Simulation summary

formula  space group  case  functional  band-gap energy of the bands employed, from HSE06 with spin-orbit coupling (SOC) [eV]
cubic BeTe (beryllium telluride)  F$\bar{4}$3m  -  r2SCAN's bands fitted to HSE06's (with spin-orbit coupling)  2.36
orthorhombic Sc$_2$SeS$_2$  Fddd  temperature: 300, bands: hse06, carriers: holes, doping: 19  r2SCAN's bands fitted to HSE06's (with spin-orbit coupling)  1.55
monoclinic BaSiP$_2$  C2/c  -  r2SCAN's bands fitted to HSE06's (with spin-orbit coupling)  1.43
orthorhombic ZnGeAsP  I2$_1$2$_1$2$_1$  -  r2SCAN's bands fitted to HSE06's (with spin-orbit coupling)  1.62
monoclinic ZnCd$_2$Te$_3$  Cc  -  r2SCAN's bands fitted to HSE06's (with spin-orbit coupling)  1.46
triclinic Ta$_2$S$_9$  P$\bar{1}$  -  r2SCAN's bands fitted to HSE06's (with spin-orbit coupling)  1.74
ZnSeO3·H2O  P21/c  -  r2SCAN's bands fitted to HSE06's (with spin-orbit coupling)  5.96
hexagonal Zn$_2$Ba$_2$Sb$_2$O  P6$_3$/mmc  -  r2SCAN's bands fitted to HSE06's (with spin-orbit coupling)  0.88
orthorhombic CdMgSe$_2$  Pna2$_1$  temperature: 300, bands: hse06, carriers: holes, doping: 19  r2SCAN's bands fitted to HSE06's (with spin-orbit coupling)  2.52
orthorhombic Ta$_8$BaO$_{14}$  Pbam  -  r2SCAN's bands fitted to HSE06's (with spin-orbit coupling)  0.99
RbK2Ag3As2  R-3m  -  r2SCAN's bands fitted to HSE06's (with spin-orbit coupling)  1.54
trigonal Cd$_7$MgO$_8$  P3m1  -  r2SCAN's bands fitted to HSE06's (with spin-orbit coupling)  1.45
tetragonal GaCd$_2$CuTe$_4$  I$\bar{4}$2m  -  r2SCAN's bands fitted to HSE06's (with spin-orbit coupling)  1.09
orthorhombic Cd$_2$MgS$_3$  Imm2  -  r2SCAN's bands fitted to HSE06's (with spin-orbit coupling)  2.81
trigonal PdSrTeO$_6$  P312  -  r2SCAN's bands fitted to HSE06's (with spin-orbit coupling)  3.41
trigonal AlSiP  P3m1  temperature: 600, bands: hse06, carriers: electrons, doping: 19  r2SCAN's bands fitted to HSE06's (with spin-orbit coupling)  1.61